r2SCAN+rVV10 gives Ba4Te2SeS in P2/m an elastic stiffness constant C11 of 63.8 GPa, an elastic stiffness constant C12 of 20.3 GPa, an elastic stiffness constant C13 of 27.7 GPa, an elastic stiffness constant C22 of 63.8 GPa, an elastic stiffness constant C23 of 27.8 GPa and an elastic stiffness constant C33 of 56.2 GPa.
DFT (r2SCAN) gives monoclinic Pt2Sc6C in P21/c an EFG V_zz (C) of 0.23 ×10²¹ V/m² and a (V_xx − V_yy)/V_zz at the C site of 0.88.